- Zr3TaC2N2 [P-6m2, #187]: r²SCAN energy of formation -1.35 eV per atom
- Ta2HfC2Si [I4mm], on the lattice of Ta2NbC2Si: GGA-PBEsol lowest optical phonon at the zone centre (negative if imaginary) 80.82 cm⁻¹
- PbCa2Br6 [C2/m, #12]: vdW-DF2 lowest optical phonon at the zone centre (negative if imaginary) 20.55 cm⁻¹
- ordered In0.5Al0.5P [P3m1, #156], at 4 GPa: r²SCAN lowest optical phonon at the zone centre (negative if imaginary) 74.70 cm⁻¹, mean lattice thermal conductivity at 300 K 44.03 W/(m K), lattice thermal conductivity across the c axis at 300 K 49.95 W/(m K), lattice thermal conductivity along the c axis at 300 K 32.20 W/(m K), mean lattice thermal conductivity at 300 K with a single isotope of each element 44.20 W/(m K)
- zinc-blende MgSe, +3% biaxial strain in the (110) plane: r²SCAN volume 27.1 Å³ per atom
- GaPd2La [R-3m, #166]: MACE-MPA-0 (machine-learned potential) lowest optical phonon at the zone centre (negative if imaginary) 67.73 cm⁻¹
- ordered GeS0.2Te0.8 [C2/m, #12]: optB88-vdW (remark: doubtful) hole mass (harmonic mean over directions) 0.031 m_e
- Ag2BaS2 [P-3m1, #164]: HSE12 highest zone-centre vibration of the computed cell 254.4 cm⁻¹
- CaO2 [Immm, #71], at 5 GPa: HSE calculated smallest direct gap 4.659 eV
- GaIn2Y6P3 [C2/m, #12]: BLYP volume 26.9 Å³ per atom
- La2Ca3 [R-3m, #166]: PET-OMat-S (machine-learned potential) lowest optical phonon at the zone centre (negative if imaginary) 31.65 cm⁻¹
- Mo3WO12 [P1], +3% biaxial strain in the (001) plane: GGA-PBEsol energy relative to the unstrained cell 0.951 meV/atom